Calculated properties

Compound; Case; Method; Remark; Common logarithm of the forward rate coefficient in s⁻¹, with zero-point correction, at 125 °C; Common logarithm of the forward rate coefficient in s⁻¹, with zero-point correction, at 400 °C
silicon dangling bond with back bonds to two oxygen atoms and one silicon atom near the interface of SiO2 with Si0.75Ge0.25(110) strained to match the silicon lattice; 1.4 Å into the amorphous SiO2 from interface 1, total charge -1, reaction: Si-H → H in one of that atom's back bonds; HSE06 + transition-state theory with a kT/h prefactor; "one path at one site in one model; the bonds that change differ from those named; the reactants have a lower arrangement; this method missed its lab check"; 10.5; 11.7